Computed values

Al4LaLuNi2 (Amm2) by DFT-r2SCAN → Fermi-level DOS projected onto La 5d orbitals (per eV per La atom) 0.88, Fermi-level DOS projected onto La 4f orbitals (per eV per La atom) 0.059, Fermi-level DOS projected onto Lu 5d orbitals (per eV per Lu atom) 0.61, Fermi-level DOS projected onto Lu 4f orbitals (per eV per Lu atom) 0.001, Fermi-level DOS projected onto Ni 3d orbitals (per eV per Ni atom) 0.27, Fermi-level DOS projected onto Al 3p orbitals (per eV per Al atom) 0.34
CuGa2Sr2Zn (Ibam) by DFT-r2SCAN → Fermi-level DOS projected onto Sr 4d orbitals (per eV per Sr atom) 0.55, Fermi-level DOS projected onto Cu 3d orbitals (per eV per Cu atom) 0.15, Fermi-level DOS projected onto Zn 3d orbitals (per eV per Zn atom) 0.017, Fermi-level DOS projected onto Ga 4s orbitals (per eV per Ga atom) 0.031, Fermi-level DOS projected onto Ga 4p orbitals (per eV per Ga atom) 0.76
Ca2Cu2Ge3 (Cmcm) by DFT-r2SCAN → Fermi-level DOS projected onto Ca 3d orbitals (per eV per Ca atom) 0.29, Fermi-level DOS projected onto Cu 3d orbitals (per eV per Cu atom) 0.14, Fermi-level DOS projected onto Ge 4s orbitals (per eV per Ge atom) 0.020, Fermi-level DOS projected onto Ge 4p orbitals (per eV per Ge atom) 0.37
Bi3PdSr2 (Pmm2) by r2SCAN+rVV10 → Fermi-level DOS projected onto Sr 4d orbitals (per eV per Sr atom) 0.17, Fermi-level DOS projected onto Pd 4d orbitals (per eV per Pd atom) 0.17, Fermi-level DOS projected onto Bi 6s orbitals (per eV per Bi atom) 0.027, Fermi-level DOS projected onto Bi 6p orbitals (per eV per Bi atom) 0.35
Al2Cu4Mg3 (C2/m) by DFT-r2SCAN → Fermi-level DOS projected onto Cu 3d orbitals (per eV per Cu atom) 0.067, Fermi-level DOS projected onto Al 3p orbitals (per eV per Al atom) 0.39
In6LaY (P-6m2) by DFT-r2SCAN → Fermi-level DOS projected onto La 5d orbitals (per eV per La atom) 0.44, Fermi-level DOS projected onto La 4f orbitals (per eV per La atom) 0.11, Fermi-level DOS projected onto Y 4d orbitals (per eV per Y atom) 0.52, Fermi-level DOS projected onto In 5s orbitals (per eV per In atom) 0.052, Fermi-level DOS projected onto In 5p orbitals (per eV per In atom) 0.23
HfMo3Ta2 (P4/mmm) by DFT-r2SCAN → Fermi-level DOS projected onto Hf 5d orbitals (per eV per Hf atom) 0.81, Fermi-level DOS projected onto Ta 5d orbitals (per eV per Ta atom) 0.57, Fermi-level DOS projected onto Mo 4d orbitals (per eV per Mo atom) 1.16
GaMgSr2 (Fm-3m) by DFT-r2SCAN → Fermi-level DOS projected onto Sr 4d orbitals (per eV per Sr atom) 0.64, Fermi-level DOS projected onto Ga 4s orbitals (per eV per Ga atom) 0.029, Fermi-level DOS projected onto Ga 4p orbitals (per eV per Ga atom) 1.11
Eu4Os6O19 (I23) by DFT-r2SCAN → Fermi-level DOS projected onto Eu 5d orbitals (per eV per Eu atom) 0.055, Fermi-level DOS projected onto Eu 4f orbitals (per eV per Eu atom) 3.58, Fermi-level DOS projected onto Os 5d orbitals (per eV per Os atom) 0.46, Fermi-level DOS projected onto O 2p orbitals (per eV per O atom) 0.13
Ti4CuAuN2 (P-6m2) by DFT-r2SCAN → Fermi-level DOS projected onto Ti 3d orbitals (per eV per Ti atom) 0.54, Fermi-level DOS projected onto Cu 3d orbitals (per eV per Cu atom) 0.15, Fermi-level DOS projected onto Au 5d orbitals (per eV per Au atom) 0.061, Fermi-level DOS projected onto N 2p orbitals (per eV per N atom) 0.042
Mg2RhAg (Fm-3m) by DFT-r2SCAN → Fermi-level DOS projected onto Rh 4d orbitals (per eV per Rh atom) 0.50, Fermi-level DOS projected onto Ag 4d orbitals (per eV per Ag atom) 0.058
AlTaV (Imma) by DFT-r2SCAN → Fermi-level DOS projected onto Ta 5d orbitals (per eV per Ta atom) 0.78, Fermi-level DOS projected onto V 3d orbitals (per eV per V atom) 0.83, Fermi-level DOS projected onto Al 3p orbitals (per eV per Al atom) 0.14
CaRu2Si2 (Fddd) by DFT-r2SCAN → Fermi-level DOS projected onto Ca 3d orbitals (per eV per Ca atom) 0.066, Fermi-level DOS projected onto Ru 4d orbitals (per eV per Ru atom) 0.30, Fermi-level DOS projected onto Si 3p orbitals (per eV per Si atom) 0.10
CaGa4Pt (Cmcm) by DFT-r2SCAN → Fermi-level DOS projected onto Ca 3d orbitals (per eV per Ca atom) 0.24, Fermi-level DOS projected onto Pt 5d orbitals (per eV per Pt atom) 0.18, Fermi-level DOS projected onto Ga 4s orbitals (per eV per Ga atom) 0.051, Fermi-level DOS projected onto Ga 4p orbitals (per eV per Ga atom) 0.24
AuRu2Zr3 (P4/mmm) by DFT-r2SCAN → Fermi-level DOS projected onto Zr 4d orbitals (per eV per Zr atom) 0.70, Fermi-level DOS projected onto Ru 4d orbitals (per eV per Ru atom) 0.32, Fermi-level DOS projected onto Au 5d orbitals (per eV per Au atom) 0.13
Ca3GaSn12 (P4/mmm) by DFT-r2SCAN → Fermi-level DOS projected onto Ca 3d orbitals (per eV per Ca atom) 0.27, Fermi-level DOS projected onto Ga 4s orbitals (per eV per Ga atom) 0.19, Fermi-level DOS projected onto Ga 4p orbitals (per eV per Ga atom) 0.14, Fermi-level DOS projected onto Sn 5s orbitals (per eV per Sn atom) 0.053, Fermi-level DOS projected onto Sn 5p orbitals (per eV per Sn atom) 0.34